{"compound": "K₂Mn(OH)₆", "space_group": "R3̄", "method": "HSE06", "calculated direct gap E_g^dir [eV]": 4.67}
{"compound": "SrHgF₄", "space_group": "P4/mmm", "method": "HSE06", "calculated direct gap E_g^dir [eV]": 4.37, "calculated E_gap with SO coupling [eV]": 4.14, "calculated smallest same-k valence-to-conduction gap with SOC [eV]": 4.14}
{"compound": "LuO(OH)", "space_group": "P2₁/m", "method": "r²SCAN", "calculated direct gap E_g^dir [eV]": 4.43}
{"compound": "Tl2NpO2Cl4", "space_group": "C2/m", "method": "HSE06", "calculated direct gap E_g^dir [eV]": 2.80}
{"compound": "RbK2CdH5", "space_group": "I4/mcm", "method": "r²SCAN", "calculated direct gap E_g^dir [eV]": 3.78}
{"compound": "CdSnGeBr₆", "space_group": "P3̄1c", "method": "r²SCAN+rVV10", "calculated direct gap E_g^dir [eV]": 2.11, "calculated E_gap with SO coupling [eV]": 1.92}
{"compound": "MgMnO₂", "space_group": "R3̄m", "method": "GW (G0W0 from r²SCAN)", "calculated direct gap E_g^dir [eV]": 3.90, "calculated E_gap with SO coupling [eV]": 3.90, "Z_VBM": 0.75, "CBM quasiparticle weight Z": 0.82}
{"compound": "Dion–Jacobson RbCa₂Nb₃O₁₀", "method": "HSE06", "calculated direct gap E_g^dir [eV]": 3.53, "calculated E_gap with SO coupling [eV]": 3.01}